Crystal & Case & Functional & Remark & ⁶⁷Zn quadrupole coupling C_Q (eQV_zz/h) [MHz] \\
\hline
amorphous form of InGaZnO$_4$ & Zn atom (bonded to 4 O at 1.93 to 2.03 Å) (the higher in coupling of 2 such), quenched structure 8, no defects & LAK on r2SCAN geometries & such values missed their lab check; a learned potential made the glass & 17.0 \\